DFT results

[TPSS] ScZrTaO6 in P-31c: CBM effective mass = 1.35 m0
[r2SCAN] InGaS3 in P61, under uniaxial strain of -3% in the [0001] direction: CBM effective mass = 0.26 m0
[r2SCAN+rVV10] C8H12N4 in P-1: CBM effective mass = 3.32 m0
[r2SCAN] RbKMg2BiSb in Aem2: CBM effective mass = 0.13 m0
[LDA] GeBi2Te4 in R-3m, under uniaxial strain of -2.4% in the [11-20] direction (remark: doubtful): CBM effective mass = 0.08 m0
[r2SCAN+D3(BJ)-ATM] CCl2F3I in Cmce, uniaxial ε_[001] = +2.4%, ε⊥ = 0 (remark: doubtful): CBM effective mass = 3.17 m0
[HSE06] Al2TeO6 in P-31m: CBM effective mass = 0.35 m0
[PBEsol] ZrTi2Pt3Si3 in P3m1, -1% isotropic strain within the (0001) plane: CBM effective mass = 0.47 m0
[mBJ] BaMg2O3 in Immm: CBM effective mass = 0.63 m0
[r2SCAN+D3(BJ)] C6Al2Cl10N2Te4 in P-1 (remark: doubtful): CBM effective mass = 1.48 m0
[PBEsol+D3(BJ)] Li2MgCdSb2 in P-4m2: CBM effective mass = 0.29 m0
[r2SCAN] GeP2O6F2 in P-3: CBM effective mass = 0.76 m0
[PBEsol] C8O4Se2 in Pnnm: CBM effective mass = 2.29 m0
[PBEsol] Mg3Zn4Se7 in R3m: CBM effective mass = 0.13 m0
[WC] MgCl2, 2D sheet, +0.5% in-plane biaxial strain (remark: doubtful: the differences between the cells may be largely numerical noise or rounding): CBM effective mass = 0.38 m0
[mBEEF] Mg2SeS in P-4m2, under uniaxial strain of -3% in the [100] direction: CBM effective mass = 0.30 m0
[HSE06] Mg6GeO8 in Fm-3m, -0.8% isotropic strain within the (001) plane: CBM effective mass = 0.37 m0
[HISS] C18H10Cl2O2S2 in P-1, under uniaxial strain of -2.4% in the [100] direction (remark: doubtful): CBM effective mass = 5.69 m0
[r2SCAN] Y2SiMoO8 in I-4: CBM effective mass = 2.70 m0
[HSE06] CsNa2As in R-3m: CBM effective mass = 0.13 m0
[MS-PBEl] In2GaN3 in Immm: CBM effective mass = 0.08 m0
[BLYP] NaInHfF6 in P312: CBM effective mass = 0.74 m0
[r2SCAN] NaSc2BiO6 in R3: CBM effective mass = 0.73 m0
[PBEsol] BeCd5Te6 in P3m1, +2.4% isotropic strain within the (11-20) plane: CBM effective mass = 0.07 m0
[AM05] Sr2ZnN2O8 in C2/m: CBM effective mass = 0.61 m0
[GLLB-SC] MgSnSeTe in P63mc, lattice fixed to that of CdSnSeTe: CBM effective mass = 0.41 m0
[r2SCAN+rVV10] hexagonal Ge2Bi2Te5, -1.6% isotropic strain within the (0001) plane: CBM effective mass = 0.17 m0
[vdW-DF2] Sr2Sc2O5 in P4/mmm, -1% uniaxial strain along [100]: CBM effective mass = 0.79 m0
[HSE06+D3] C6H8N8O8 in C2/m, at 4.5 GPa: CBM effective mass = 1.24 m0
[LAK] PbNiC2O6 in R-3m, under 2.5 GPa pressure (remark: doubtful): CBM effective mass = 1.84 m0
[HSE06+D3] C2F3N in Cmc21, under 3 GPa pressure: CBM effective mass = 1.87 m0
[LDA] C20H16 in P-1, under 1.5 GPa pressure: CBM effective mass = 3.73 m0